## amorphous SiO2 with 4.1 OH per nm², band of the rock of CH3 bonded to Si (mixed with the antisymmetric Si-C stretch of CH3 bonded to Si; the 3rd highest in wavenumber of 3 such; one mode per cell) at the reacting site after the step O-H* + SiMe3(OMe) → O-SiMe2(OMe)* + CH4, 1.5 nm² cell
rev-vdW-DF2 results
remark: not checked against measurements; one small patch, and a learned potential made the glass; the product may have lower forms
infrared intensity I_⊥ (per cell, field perpendicular to the surface plane): 6.7 km/mol

## C (Fd-3m), Sn on C's site next to a vacancy of C, charge -1, spin 1/2, about C2h symmetry, nucleus: C with 4 C at 1.52 to 1.55 Å, 2.4 Å from the atom with the most spin, mean of 4 alike
r2SCAN on HSE06 geometries results
integrated spin magnetization in the atom's Voronoi volume: 0.013 electrons